Simulation summary

amorphous In-Zn oxide (In:Zn = 1:2), nearest metal to an H on metal at interstitial H (charge -1) by LAK ΔSCF on r²SCAN geometries (remark: not checked against measurements; a learned potential made the glass; some sites may ionize in a larger cell; some sites aren't minima in HSE06; some sites include a lasting rearrangement of the glass; most sites probably have a lower form) → scatter (1σ) of the core-level Zn 2p binding-energy shift (over 24 sites where that is Zn) 0.23 eV
amorphous phase of InGaZnO₄ (270 K/ps quench), nearest metal to an H on metal at an O vacancy holding one H (charge -1; with two electrons trapped on metals) by r²SCAN ΔSCF (remark: not checked against measurements; a learned potential made the glass; most sites may ionize in a larger cell; most sites include a lasting rearrangement of the glass; most sites are probably less stable than at charge +1) → scatter (1σ) of the core-level Zn 2p binding-energy shift (over 9 sites where that is Zn) 0.20 eV
amorphous In-Ga-Zn oxide (In:Ga:Zn = 3:1:1), metal atom (of those within 4 Å) whose 1s level changes most at interstitial H (charge +1) by r²SCAN ΔSCF (remark: not checked against measurements; a learned potential made the glass; some sites include a lasting rearrangement of the glass) → scatter (1σ) of the core-level Zn 2p binding-energy shift (over 6 sites where that is Zn) 0.09 eV